Hf$_{2}$Ti$_{7}$MnNb$_{2}$N$_{12}$ in Imma, far configuration by HSE06 -> total spin magnetic moment of the cell 7.394 μB, highest spin moment of any atom 4.110 μB